compound	symmetry	case	functional	result
tetragonal Cd1 Hg2 Mg1 Te4 (001)	I4̄2m	half a plane of Hg termination above 2 Te	r2SCAN+rVV10	out-of-plane displacement of outer mercury atoms (positive away from the slab centre) -1.45 Å
Bi2SnTe4	R-3m	(10-17) surface, ending in half a plane of Bi2SnTe2 over Te	r2SCAN+rVV10	out-of-plane displacement of outer tellurium atoms (positive away from the slab centre) 0.00 Å; out-of-plane displacement of outer bismuth atoms (positive away from the slab centre) -0.34 Å; out-of-plane displacement of outer tin atoms (positive away from the slab centre) -0.15 Å
triclinic C₁₂H₁₂CdI₂N₆ (010)	P1̄	H termination above C and NH₂	r2SCAN+rVV10	out-of-plane displacement of outer hydrogen atoms (positive away from the slab centre) 0.01 Å
ZrSeS2	P21/m	(101) surface, ending in S over ZrS, Se and S	r2SCAN+rVV10	out-of-plane displacement of outer sulfur atoms (positive away from the slab centre) -0.10 Å